First-principles data

- Na3AgS2 (space group Ibam, no. 72): r2SCAN modulus of rigidity 14.9 GPa, Young modulus 38.8 GPa, Poisson ratio (ν) 0.30, crystal density 2.89 g cm⁻³, modulus of hydrostatic compression 31.8 GPa, Ranganathan–Ostoja-Starzewski anisotropy index 0.30
- ScZr2NbC4 (space group P2/m, no. 10): r2SCAN (remark: metallic, and in good metals electrons carry most of the heat) bulk-to-shear modulus ratio 1.35, longitudinal sound velocity 8.67 km s⁻¹, sound velocity vT (shear mode) 5.29 km s⁻¹, average elastic wave velocity vm 5.84 km s⁻¹, Debye temperature 752 K, glass limit of κ_lat 2.0 W m-1 K-1